tetragonal TaNbN2 in P4/mmm | revTPSS (remark: doubtful) | DOS within ~0.2 eV of EF 0.440 states/eV per atom | mean carrier speed at the Fermi energy 8.188 10⁵ m/s
orthorhombic GaAl3As3Sb in Ima2 | PET-OMat-S (machine-learned potential) | mean atomic volume 25.2 Å³/atom
cubic RbPbBr3 in Pm-3m | DFT (PBEsol) | mean atomic volume 40.4 Å³/atom
8H-ZnS in P63mc, +1.5% uniaxial strain along [0001] | DFT (PBE) | a-axis lattice constant 3.835 Å | lattice constant c 25.54 Å | theoretical density 3.979 g/cm³ | average nearest-neighbor distance ⟨dNN⟩ 2.360 Å | minimum first-shell distance around S 2.360 Å | largest S–ligand distance in the first coordination shell 2.378 Å; vs experimental value: unstrained ZnS (8H, P63mc): a = 3.82, c = 24.96 Å; unstrained ZnS (α, hexagonal, P63mc): density = 3.98 g/cm³
monoclinic GaAl7P8 in Pm | PET-MAD-S 1.6 (machine-learned potential) | K0 81 GPa
MoSe2, nanosheet, isotropic in-plane strain of -1% | GFN1-xTB (tight binding) (remark: without LO-TO splitting) | ω_max(Γ) 306 cm^-1
rhombohedral Ga4P3As in R3m | PET-OMAD-S (machine-learned potential) | mean atomic volume 20.7 Å³/atom
trigonal Hg2SeTe in P3m1, in the unit cell of Cd2SeTe | DFT (PBE) | K0 42 GPa
monoclinic ZnAl2ZrN4 in Pm | PET-OMat-S (machine-learned potential) | mean atomic volume 12.3 Å³/atom
orthorhombic Hg4Sn2S4TeSe in Amm2 | PET-OMAD-S (machine-learned potential) | K0 58 GPa
trigonal Mo2Cr2CN3 in P-3m1 | DFT (PBE) | DOS within ~0.4 eV of EF 0.517 states/eV per atom
CoCu2Al3 in Fmm2, at 10 GPa | LDA (VWN) | calculated VBM–CBM gap 0.00 eV